| Crystal | Symmetry | Case | Method | Remark | Result |
|---|---|---|---|---|---|
| Y3PTe2 | C2/m | (10-1) surface, ending in Y over YPTe2 | r²SCAN+rVV10 | - | vertical relaxation of surface yttrium (negative towards the centre of the slab) -0.35 angstrom |
| calcium ferrite-type magnesium aluminate | Pnma | V_O defect, on the 4c site with fractional coordinates (0.09, 0.25, 0.57) | DD-RSH-CAM | further charges may be stable | ε(2+/+) − E_v 5.63 eV; E_c − ε(2+/+) 3.44 eV; ε(+/0) − E_v 5.74 eV; E_c − ε(+/0) 3.33 eV |